Q: What does transition-state theory on rev-vdW-DF2//r2SCAN+rVV10 give for H2O adsorbed on a full inhibitor layer of butylphosphonic acid (bound by BuPO3H2 + OH* → PC4H10O3* + H2O; 3.4 per nm²) on a-TiO₂ with an OH site density of 4.1 sites/nm² (1.46 nm² supercell, gas pressure 10 Pa) (remark: r2SCAN+rVV10 missed its lab check on layers' densities and losses; one patch of a glass that a learned potential made)?
A: The log10 of the equilibrium site occupancy (fraction of sites) by the intact molecule at 250 °C, neglecting reactions is -6.0.

Task: estimate the ωB97M-V/SMD//B3LYP-D4 result for the solution-phase oxidation by HO₂⁻ of the Si–Sn linkage in SiH₂(OH)–SnH₃ (a cluster mimicking SiGeSn, with water as solvent) (explicit solvation by 3 extra waters, 1 molar etchant, oxidation in more than one elementary step) (remark: this method missed its lab check; the change with temperature is unreliable).
Answer: effective activation Gibbs energy at 80 °C (maximum rise above the lowest preceding minimum, reactants included) 39.7 kJ mol⁻¹ and log10(k_Eyring/s⁻¹) per bond at 80 °C with 1 mol/L etchant 7.0

Task: estimate the detailed balance with unit sticking on optB88-vdW//rev-vdW-DF2 result for CH3CHCHCCH adsorbed on Mo(321) (remark: the same calculation in rev-vdW-DF2 missed its lab check on binding energies).
Answer: common logarithm of the desorption rate coefficient k_des in s⁻¹ at 200 °C -26.7, common logarithm of the desorption rate coefficient k_des in s⁻¹ at 300 °C -18.6 and common logarithm of the desorption rate coefficient k_des in s⁻¹ at 400 °C -12.9

Q: What does PBEsol on r2SCAN geometries give for the recoil ejection of Br from the surface of hydrogen-terminated silicon (111) surface (one H per topmost atom) after replacing 0.9 hydrogen atoms per square nanometer with bromine (PKA: outermost Br with 1 Br–Si bond to the surface, direction: outward normal, cell: 1.15 nm², temperature: 0 K) (remark: the same calculation in r2SCAN missed its lab check on differences between elements' cohesive energies)?
A: The energy cost of removing a neutral bromine atom with all atomic positions fixed is 3.89 eV.

Task: estimate the DFT (r2SCAN) result for an O atom (bonded to 3 In and 2 Zn at 2.01 to 2.61 Å) in amorphous phase of In-Ga-Zn-O with 5:1:3 cation stoichiometry (defect-free, melt-quenched sample 2) (remark: such values missed their lab check; a learned potential made the glass).
Answer: C_Q (e²qQ/h) of ¹⁷O 3.51 MHz and EFG tensor asymmetry 0.59

Q: What does DFT (r2SCAN) give for amorphous InGaZnO₄ containing an H_i defect (averaged over sites) (remark: a learned potential made the glass; not checked against measurements; leaves out levels buried in the valence band, so may be too shallow; some of its traps are shallow in r2SCAN, and may ionise in a larger cell)?
A: The filled Kohn-Sham defect level relative to the conduction band minimum (charge -1, as a hydroxyl beside two trapped electrons) is -0.32 eV.

Q: What does r2SCAN on HSE06 geometries give for interstitial N in alpha-Al2O3 (R-3c) (charge +1, spin 1, about C1 symmetry, nucleus: O with 4 Al at 1.85 to 2.00 Å, 2.34 Å from the atom with the most spin) (remark: a lower, rearranged state exists; the ground state is unsure; in a test radical the isotropic part was over 25% off the all-electron value)?
A: The isotropic hyperfine parameter a for ¹⁷O is -8.63 MHz and the ¹⁷O dipolar hyperfine coupling T (A∥ = a_iso + 2T) is -4.54 MHz.

Q: What does transition-state theory on rev-vdW-DF2//r2SCAN+rVV10 give for the ligand transfer O* + CCl4 → O-CCl3* + Cl*, which hands Cl to a top Hf atom (originally bonded to 5 O) on a-HfO₂ surface, no adsorbates (surface unit cell of 1.19 nm²) (remark: not checked against measurements; a lower path may exist; one patch of a glass that a learned potential made)?
A: The log10 of the rate per empty site in s⁻¹ for gas-phase reactant at 1 Torr crossing the barrier at 150 °C is 2.4, the log10 of the rate per empty site in s⁻¹ for gas-phase reactant at 1 Torr crossing the barrier at 250 °C is 2.3, the log10 of the rate per empty site in s⁻¹ for gas-phase reactant at 1 Torr crossing the barrier at 350 °C is 2.3, the log10 of the rate constant (s⁻¹) from the adsorbed state at 150 °C is 5.7, the log10 of the rate constant (s⁻¹) from the adsorbed state at 250 °C is 7.1 and the log10 of the rate constant (s⁻¹) from the adsorbed state at 350 °C is 8.1.

Q: What does transition-state theory on r2SCAN+rVV10 with PBEsol's prefactor give for an isolated Rh adatom on Rh(111) with 0.25 ML of Sb substituted into the surface layer (remark: not checked against measurements; the slab's magnetism may be an artefact; the added element's arrangement is assumed)?
A: The adatom hop rate per path along the easy diffusion direction at 25 °C is 5.4e+09 s⁻¹, the adatom hop rate per path along the easy diffusion direction at 100 °C is 1.7e+10 s⁻¹ and the adatom hop rate per path along the easy diffusion direction at 250 °C is 6.5e+10 s⁻¹.

Task: estimate the LAK on r2SCAN geometries result for a Ga atom (with a share of the trapped electrons; neighbours O at 1.86, 1.91 and 1.97 Å; nearest metal Ga at 2.44 Å; 1.61 Å from the defect) at an O vacancy holding one H (charge -1; as H on metal; the missing O was bonded to 3 Ga; nearest metals Ga at 1.5 Å, Ga at 1.6 Å, Ga at 2.1 Å, Ga at 2.7 Å and Ga at 3.4 Å) in amorphous phase of In-Ga-Zn-O with 1:4:1 cation stoichiometry (remark: such values missed their lab check; a learned potential made the glass; metals trap two of the electrons, and in HSE06 such forms are almost never as stable as charge +1).
Answer: C_Q (e²qQ/h) of ⁷¹Ga -29.3 MHz and EFG tensor asymmetry 0.74

Q: What does DFT (PBEsol) give for t-Hf₀.₅Zr₀.₅O₂:Lu (P42/nmc) with 18.8% Lu on the cation sublattice and 4.69% charge-compensating V_O on the O sublattice (zero pressure, one Hf₁₃Zr₁₃Lu₆O₆₁ SQS) (remark: not checked against measurements; the tetragonal cell is distorted, and is tetragonal only on average; nearer to cubic than to tetragonal)?
A: The one third of the trace of the optical dielectric tensor is 5.15.

Task: estimate the HSE06-D3//r2SCAN+rVV10 result for H2O2 adsorbed on hydroxylated rutile SnO2(110), with 4.7 terminal OH and 4.7 bridging OH per nm² (coverage 0.78 per nm², intact) (remark: not checked against measurements; depends on the slab's thickness).
Answer: electronic adsorption energy ΔE_ads, exothermic negative -0.62 eV